Calculated properties

When Si on N's site in wurtzite GaN (P63mc) (charge 0, spin 1/2, about C1 symmetry, nucleus: Ga with 3 N at 1.91 to 1.93 Å and 1 Si at 2.31 Å, 2.31 Å from the atom with the most spin) is calculated with PBEsol on HSE06 geometries (remark: the isotropic part lacks core polarization), the gallium-69 contact hyperfine constant is 188 MHz and the b(⁶⁹Ga) (axial hf term, A∥ = a + 2b) is 57.6 MHz.

When interstitial O in β-Ga2O3 (C2/m) (charge +1, spin 1/2, about C1 symmetry, nucleus: Ga with 6 O at 1.92 to 2.06 Å, 2.94 Å from the atom with the most spin) is calculated with DFT-HSE06 (remark: the isotropic part lacks core polarization), the gallium-69 contact hyperfine constant is -19.2 MHz and the b(⁶⁹Ga) (axial hf term, A∥ = a + 2b) is 0.11 MHz.

When Hf on In's site next to interstitial O in InGaZnO4 (P2/m) (Ga and Zn ordered in rows, charge +2, spin 1/2, on the In site with 6 O at a mean 2.19 Å, about Cs symmetry, nucleus: Ga with 5 O at 1.86 to 2.22 Å, 2.22 Å from the atom with the most spin) is calculated with DD-PBE0 on HSE06 geometries (remark: the isotropic part lacks core polarization), the gallium-69 contact hyperfine constant is 1.23 MHz and the b(⁶⁹Ga) (axial hf term, A∥ = a + 2b) is 0.49 MHz.